Calculated properties

4H-carborundum, boron–gallium defect pair (BSi–GaSi), 4H polytype, charge -1, spin 1/2, on the hexagonal site of Si and the hexagonal site of Si, about C1 symmetry, nucleus: B with 4 C at 1.67 to 1.82 Å, part of the defect, 1.67 Å from the atom with the most spin / HSE / CQ(¹¹B) 0.71 MHz / η 0.64 / integrated spin magnetization in the atom's Voronoi volume 0.002 electrons / site-projected net spin of s character (PAW sphere) -0.004 electrons / PAW-sphere p spin population of the atom -0.001 electrons
MgO (magnesia) (space group Fm-3m), boron–titanium defect pair (BMg–TiMg), charge 0, spin 3/2, about C1 symmetry, nucleus: B with 3 O at 1.51 to 1.54 Å and 3 Mg at 2.51 to 2.54 Å, part of the defect, 3.03 Å from the atom with the most spin / r2SCAN on HSE06 geometries (remark: a state with opposed spins is lower; the ground state is unsure) / CQ(¹¹B) -1.54 MHz / integrated spin magnetization in the atom's Voronoi volume 0.666 electrons
h-boron nitride (space group P6₃/mmc), carbon–vacancy defect pair (CB–VN), at the measured lattice, charge +1, spin 1/2, about C2v symmetry, nucleus: B with 2 N at 1.42 to 1.47 Å, 2.66 Å from the atom with the most spin, mean of 2 alike / HSE / CQ(¹¹B) 3.49 MHz / η 0.53 / integrated spin magnetization in the atom's Voronoi volume 0.132 electrons / site-projected net spin of s character (PAW sphere) 0.023 electrons / PAW-sphere p spin population of the atom 0.058 electrons
zircon-type hafnium orthosilicate, boron–boron defect pair (BSi–BSi), charge -1, spin 1/2, about C1 symmetry, nucleus: B with 4 O at 1.50 to 1.51 Å, part of the defect, 3.53 Å from the atom with the most spin / r2SCAN on HSE06 geometries (remark: this charge is never the stable one) / CQ(¹¹B) -0.20 MHz / integrated spin magnetization in the atom's Voronoi volume -0.001 electrons
alpha-germanium, boron–sulfur defect pair (BGe–SGe), at the measured lattice, charge 0, spin 1/2, about Cs symmetry, nucleus: B with 1 S at 2.01 Å and 3 Ge at 2.13 to 2.18 Å, part of the defect, 4.16 Å from the atom with the most spin / HSE / CQ(¹¹B) 1.13 MHz / η 0.10 / integrated spin magnetization in the atom's Voronoi volume 0.013 electrons / PAW-sphere p spin population of the atom 0.004 electrons